Computed values

Pb_Sb in Hf5GaSb3 (No. 193) (site fraction 1/12) was studied in optB88-vdW (remark: doubtful: it includes the strain energy of another functional's geometry), where its energy of substitution equals 0.9 eV.

Within r²SCAN, v_S^0 (next to 2 Pt and 1 V) in VPtS4 (No. 12) (36-atom supercell) is found to have a density of electronic states g(E) within roughly 0.4 eV on either side of the Fermi level of 0.292 states/eV per atom, a DOS spin polarization near E_F of 55.91 %, a cell spin magnetic moment of 6.53 Bohr magnetons and a maximum site-projected spin moment of 1.358 Bohr magnetons.